compound; case; method; remark; relative energy ΔE referenced to 0.75 perovskite SrTiO₃ and 0.25 perovskite CaTiO₃ [meV per formula unit]
SrTiO₃–CaTiO₃ perovskite superlattice with (110) orientation; alternating 3 and 1 cation planes, zero stress; DFT (PBEsol); not checked against measurements; 39.7